Computed values

| Crystal | Symmetry | Case | Theory | Remark | Result |
|---|---|---|---|---|---|
| C | Fd-3m | Mg on C's site next to O on C's site, charge 0, spin 1, about Cs symmetry, nucleus: C with 4 C at 1.53 to 1.55 Å, 6.61 Å from the atom with the most spin | DD-PBE0 on HSE06 geometries | the ground state is unsure | ¹³C Fermi contact term a 11.5 MHz; b(¹³C) (where A∥ = a + 2b) 2.13 MHz; integrated spin magnetization in the atom's Voronoi volume 0.032 electrons |
| 3C-SiC | F-43m | Cu on Si's site, 3C polytype, charge -2, spin 1/2, about C1 symmetry, nucleus: C with 4 Si at 1.87 to 1.91 Å, 4.76 Å from the atom with the most spin, the higher in isotropic coupling's size of 2 such | r2SCAN on HSE06 geometries | in a test radical the isotropic part was over 25% off the all-electron value | ¹³C Fermi contact term a 11.1 MHz; b(¹³C) (where A∥ = a + 2b) 2.20 MHz |